formula	space group	case	theory	remark	result
YSc2In3Se6	C2/m	Zr incorporated on the Y sublattice (ZrY)	DFT-HSE06	-	(1+/0) donor level above the valence band 0.38 eV; (1+/0) donor level below the conduction band 0.35 eV; (0/1-) acceptor level above the valence band 0.69 eV; (0/1-) acceptor level below the conduction band 0.03 eV
brannerite-type zinc metavanadate	-	Mo incorporated on the vanadium sublattice (Mo_V)	DD-RSH-CAM	further charges may be stable	(1+/0) donor level above the valence band 3.09 eV
RuPSe	P21/c	P vacancy	DD-RSH-CAM	further charges may be stable	(0/1-) acceptor level above the valence band 0.31 eV; (0/1-) acceptor level below the conduction band 0.32 eV; (1-/2-) double acceptor level above the valence band 0.54 eV; (1-/2-) double acceptor level below the conduction band 0.09 eV
gallium antimonide	-	vacancy on the Sb sublattice (VSb)	DFT-HSE06	further charges may be stable	(1+/1-) transition level above the valence band 0.44 eV; (1+/1-) transition level below the conduction band 0.43 eV
B8 barium oxide	-	Ni incorporated on the Ba sublattice (NiBa)	r²SCAN with HSE06 band edges	-	(2+/1+) double donor level above the valence band 0.56 eV
3R-molybdenum disulfide	-	Re incorporated on the Mo sublattice (ReMo)	DFT-HSE06	-	(1+/0) donor level above the valence band 0.98 eV; (1+/0) donor level below the conduction band 0.30 eV
Sc4C3	I-43d	Al incorporated on the C sublattice (AlC)	DFT-HSE06	-	(1+/0) donor level above the valence band 0.03 eV; (1+/0) donor level below the conduction band 0.98 eV; (0/1-) acceptor level above the valence band 0.17 eV; (0/1-) acceptor level below the conduction band 0.84 eV
Sr4SbAsO	I4mm	C on As's site	r²SCAN+rVV10 with HSE06 band edges	-	(2+/1+) double donor level above the valence band 0.05 eV
C7H7NO6Sr	P-1	vacancy on the N sublattice (VN)	DD-RSH-CAM	-	(1+/0) donor level above the valence band 1.56 eV
CuNbO3	C2/m	C incorporated on the O sublattice (CO), 4i position, fractional coordinates 0.13, 0, 0.44	r²SCAN with HSE06 band edges	-	(3+/2-) transition level above the valence band 0.94 eV; (3+/2-) transition level below the conduction band 1.27 eV
CaTi2O5	Pbam	vacancy on the Ca sublattice (VCa)	r²SCAN with HSE06 band edges	further charges may be stable	(4+/2+) transition level above the valence band 0.81 eV; (4+/2+) transition level below the conduction band 3.48 eV; (2+/0) transition level above the valence band 1.35 eV; (2+/0) transition level below the conduction band 2.94 eV; (0/2-) transition level above the valence band 1.39 eV; (0/2-) transition level below the conduction band 2.90 eV
Bi3TaO7	P-1	interstitial Ta	r²SCAN with HSE06 band edges	further charges may be stable	(5+/3+) transition level above the valence band 2.28 eV; (5+/3+) transition level below the conduction band 1.44 eV; (3+/1+) transition level above the valence band 2.66 eV; (3+/1+) transition level below the conduction band 1.07 eV